Calculated properties

| Crystal | Space group | System | Method | Density of states N(E) averaged over approximately EF ± 0.2 eV [states/eV per atom] |
|---|---|---|---|---|
| 1T-titanium diselenide | P-3m1 | two-dimensional (2D) nanosheet, 4 ML | r²SCAN | 0.234 |
| AlCuNi(11-20) slab | P3m1 | 5.3 Å thick layer | GGA-PBE | 0.598 |